DFT results

PBEsol predicts that the asymmetric 61.9° grain boundary (1 -5 5)/(-7 -1 1) (Σ17) in CsCl-type OsAl (remark: not checked against measurements) has a grain-boundary energy γ_GB of 1.46 J m⁻².

ωB97M-V//ωB97X-D3(BJ) gives the gas-phase dissociation CoMe(CO)⁺ → Co(CO)⁺ + CH3 (remark: not checked against measurements) a fragmentation energy at 0 K of 1.69 eV.

optB88-vdW//rev-vdW-DF2 gives SiCl2I* → SiCl2* + I* on the Si-terminated Mo3Si(110) surface (remark: the same calculation in rev-vdW-DF2 missed its lab check) an activation energy from the adsorbed reactant of 0.10 eV.

HSE06 on r²SCAN geometries predicts that an In atom (bonded to 6 O at 2.15 to 2.31 Å) in amorphous In-Ga oxide (In:Ga = 3:1) (defect-free, quenched sample 4) (remark: such values missed their lab check, which had only other elements; a learned potential made the glass) has a ¹¹⁵In NMR quadrupolar coupling parameter C_Q of 134 MHz.

rev-vdW-DF2//r²SCAN+rVV10 gives the reaction HfCl4 → HfCl3* + Cl* (dissociative adsorption) on bare Ge(100), with buckled dimers (p(2×2)) (1.28 nm² cell) (remark: r2SCAN+rVV10 missed its lab check on barriers) a transition-state energy relative to the adsorbed state of 0.20 eV, an E_TS − E(separated reactants) of -0.64 eV and a ΔE‡_rev of 0.02 eV.

transition-state theory on optB88-vdW//r²SCAN+rVV10 (no better than guessing on published processes) predicts that the initial uptake of bis(ethylcyclopentadienyl)ruthenium after the inhibitor 3-hexyne (100 Pa; a layer with a one-molecule gap in each cell wherever it stays) on uncovered Mo(110) compared with a SiOCH surrogate, methylated amorphous SiO2 carrying 2.8 Si-bound CH3 and 1.4 OH per nm² (precursor at 10 Pa) (remark: r2SCAN+rVV10 missed its lab check on sticking probabilities; first steps on ideal surfaces, not a film's selectivity; one patch of a glass that a learned potential made; the limits are for a further step that takes 1 s or no time; the slab may have a lower form; this approach missed its lab check on selectivity; uptake on Mo(110) is rough; uptake on SiOCH may be too high) has a lower limit of log10 r_uptake(Mo(110)) − log10 r_uptake(SiOCH) at 150 °C of 12.3 and a log10(uptake rate on Mo(110) / uptake rate on SiOCH) at 150 °C, upper limit of 16.0.

RPBE + harmonic transition-state theory on rescaled r²SCAN geometries and vibrations predicts that interstitial B diffusion in RhSi (rhodium silicide) (space group Pnma) (in the fastest direction, along [100], under 1 bar each of B2H6 and H2, as if the solution stayed dilute and no compound formed) (remark: not checked against measurements) has a log10 permeability in atoms/(m·s) at 100 °C of -1.4 and a log10 permeability in atoms/(m·s) at 400 °C of 11.5.

LDA predicts that the polar Pca2₁ phase of ZrO2 with 6.25 cat.% Sc and compensating vacancies on 1.56% of O sites ((111) film at -1% biaxial strain, one quasi-random Zr30Sc2O63 cell, uniform polarization reversal with oxygen crossing the cation planes, through Pbcm) (remark: the same calculation in r2SCAN+rVV10 missed its lab check; real films switch at far lower fields) has an intrinsic coercive field from max. dE/dP along the path, forward switching of 15.6 MV/cm and an E_c (intrinsic, max. path slope, backward) of 14.8 MV/cm.

binary-encounter-Bethe (BEB) theory on Hartree-Fock orbitals with an ωB97M-V threshold gives gaseous AlHF (name: fluorohydridoaluminium) (remark: not checked against measurements) a peak value of the total electron ionisation cross-section Q_ion of 4.36 Å² and a position of the maximum in the electron ionisation cross-section of 69 eV.

CCSD(T)//ωB97X-D3(BJ) predicts that gaseous ScH2(NH2) (name: amidodihydridoscandium) (remark: not checked against measurements) has an ionisation energy (vertical) of 9.64 eV, an adiabatic ionization energy (AIE) including structural rearrangement of the cation of 7.13 eV, a vertical electron affinity (VEA) of 0.20 eV, an adiabatic electron affinity (EA_a) of 0.50 eV and a VDE (anion) of 0.66 eV.

r²SCAN predicts that an In atom (bonded to 5 O and 1 H; to 6 O without the defect; 2.06 Å from the defect) at an O vacancy holding one H (charge +1; as H on metal; the missing O was bonded to 4 In; nearest metals In at 1.9 Å, In at 2.2 Å, In at 2.3 Å, In at 2.5 Å and In at 3.7 Å) in non-crystalline In2O3 (remark: such values missed their lab check, which had only other elements; a learned potential made the glass) has a ¹¹⁵In NMR quadrupolar coupling parameter C_Q of 341 MHz and an EFG tensor asymmetry of 0.50.

ωB97M-V//r²SCAN+rVV10 with a CCSD(T) cluster correction predicts that the reaction GeH4(g) + H* → GeH3* + H2(g) (exchange with a surface group; the molecule's Ge atom gives one of its own H atoms to the leaving group, and takes the surface's) at a surface Si atom on strained Si(001)-2x1:H (+1.5% in-plane, negative for compression) (2.44 nm² cell) (remark: not checked against measurements) has an E_ads before reaction (negative = bound) of -0.27 eV, an E_rxn (separated products vs. separated reactants) of -0.30 eV, an energy of reaction from isolated reactants to adsorbed products, before any product desorbs of -0.33 eV and a desorption energy of the gaseous product of 0.04 eV.

vdW-DF2 predicts that Zr(NEtMe)4 adsorbed on bare NiSi(010), in the setting Pnma, whose b is the shortest axis (coverage 0.44 per nm², intact) (remark: not checked against measurements; partly dissociated, with a bond stretched by over 18%; the thin slab distorts; the surface is metastable, as it has a lower form) has an E_slab+ads − E_slab − E_ads,free of -1.71 eV.

HISS predicts that a vacant O site near the interface of SiO2 on the (001) surface of Si0.5Ge0.5 strained to Si (5.6 Å into the amorphous SiO2 from interface 2, at a site bonded to 2 Si, Fermi level at the VBM of Si0.5Ge0.5, against O2 molecules) (remark: one site in one model; not checked against measurements) has an E^f (q = 0) of 6.13 eV.

harmonic transition-state theory on RPBE//rev-vdW-DF2 gives the reaction Al(N(CH3)2)Cl2* → Al(N(CH3)2)Cl* + Cl* on Al-terminated θ-CuAl2(001) a log₁₀ of the forward rate constant k_f (s⁻¹) at 200 °C of 10.5, a log₁₀ of the forward rate constant k_f (s⁻¹) at 300 °C of 10.9, a log₁₀ of the forward rate constant k_f (s⁻¹) at 400 °C of 11.2, a log10 of the reverse rate constant in s⁻¹ at 300 °C, per site at unit coverages of 9.2 and a log10 of the reaction probability per gas-surface collision at 300 °C of 0.0.

CCSD(T)//ωB97X-D3(BJ) gives the gas-phase dissociative electron attachment e⁻ + SiEtCl3 → SiEtCl2 + Cl⁻ (remark: not checked against measurements) a thermochemical threshold at 0 K of 1.28 eV.

r²SCAN+rVV10 predicts that 3-hexyne adsorbed on amorphous SiO2 with 4.1×10¹⁴ OH/cm² (1.45 nm² cell) (remark: not checked against measurements; one patch of a glass that a learned potential made; the slab has a lower form) has an adsorption energy of the intact molecule, negative when bound of -0.88 eV.

rev-vdW-DF2 gives the reaction HfCl4* → HfCl3* + Cl* on Hf/N-terminated HfN(100) (remark: the program warned about an electronic state) a Hf-Cl separation at the saddle point for the dissociating bond of 3.70 Å, a magnitude of the imaginary vibrational wavenumber at the saddle point, slab kept rigid of 74 cm-1, a net QTAIM charge on the adsorbate in the transition state of -1.20 e and a zero-point vibrational energy correction to the forward reaction barrier of -0.02 eV.

optB88-vdW//rev-vdW-DF2 gives MoOF adsorbed on Mo(110) (remark: the same calculation in rev-vdW-DF2 missed its lab check on binding energies) a free energy of adsorption with harmonic vibrational contributions at 200 °C and 10 Pa of -4.11 eV, a free energy of adsorption with harmonic vibrational contributions at 300 °C and 10 Pa of -3.82 eV and a free energy of adsorption with harmonic vibrational contributions at 400 °C and 10 Pa of -3.54 eV.

ωB97X-D3(BJ) gives gaseous PbI4⁺ (doublet, cation of: lead tetraiodide) a ZPE of 0.063 eV, a smallest harmonic wavenumber of 35 cm-1 and a largest harmonic wavenumber of 235 cm-1.

r²SCAN gives an O atom (bonded to 2 In and 1 Ga; to 3 In and 1 Ga without the defect; 3.12 Å from the defect) at an O vacancy holding one H (charge +1; as H on metal; the missing O was bonded to 1 In, 2 Ga and 1 Zn; nearest metals Ga at 2.0 Å, Ga at 2.0 Å, Zn at 2.1 Å, In at 2.4 Å and Zn at 3.7 Å) in amorphous InGaZnO4 of low density (5.24 g/cm³) (remark: such values missed their lab check; a learned potential made the glass; the structure isn't a minimum in HSE06) a ¹⁷O quadrupolar coupling constant C_Q of 3.72 MHz and an EFG tensor asymmetry of 0.59.

LC-ωPBE-D3(BJ)/SMD//B3LYP-D4 gives Ge-Si bond oxidation in an aqueous medium with H2O2 as the oxidizing agent (SiGe represented by a GeHF2-SiH3 cluster) (3 further explicit waters, etchant at 1 mol/L, multistep oxidation) (remark: this method missed its lab check; in ωB97M-V/SMD it lies below a neighboring minimum, so is no barrier from that side) a Gibbs free energy difference ΔG at 25 °C of transition state 1 (Si-O formation accompanied by H transfer) with respect to the sum of the isolated reactants of 50.5 kJ mol⁻¹ and a ΔG‡ of the second TS (Ge–Si scission with H transfer, 25 °C) measured from the separated reactants of 56.6 kJ mol⁻¹.

r²SCAN predicts that Au (gold) (space group Fm-3m) (in shear on (111) along [11-2], other stresses relaxed) has an energy increase ΔE relative to the unsheared crystal at 17.5% shear strain of 8.0 meV atom⁻¹.

HSE06 + Boltzmann transport with a constant mean free path predicts that Rh4Pb5 (space group Fmmm) (r2SCAN structure, axes a < b < c) (remark: the same calculation in r2SCAN missed its lab check; a component's sign depends on the scattering that is assumed) has an ordinary R_H at 295 K (H ∥ a, low-field limit, negative if electron-like) of 6.18 ×10⁻¹⁰ m³/C, a normal Hall coefficient at 295 K (low field along b, negative for n-type conduction) of -0.861 ×10⁻¹⁰ m³/C, an ordinary weak-field Hall coefficient at 295 K with the field along the c axis (negative for electron-like carriers) of 4.05 ×10⁻¹⁰ m³/C and a direction-averaged ordinary low-field Hall coefficient R_H at 295 K (negative for electrons) of 3.12 ×10⁻¹⁰ m³/C.